Simulation summary

tetragonal CsRh₄GeSiAs in #129
functional: r²SCAN
surface energy for the energetically favored orientation and termination: 0.09 J m⁻²
work function ϕ of the energetically favoured termination of the easiest-to-form crystal face: 2.00 eV